We ran r²SCAN+rVV10 on a Si atom (in Cl2Si; bonded to 2 Cl, and to 2 N of the surface) of reacted SiCl4 (split into Cl2Si (on N) and 2 × Cl (on Si)) on beta-Si3N4 (10-10) (clean surface) (coverage = 0.76/nm2) (remark: other products may be lower) and found that its minimum Si–Cl bond length is 2.00 Å, its maximum bond distance r_max(Si–Cl) is 2.05 Å, its Si–N bond length to the surface is 1.73 Å and its height h above the top non-H atom of the adsorbate-free slab is 1.1 Å.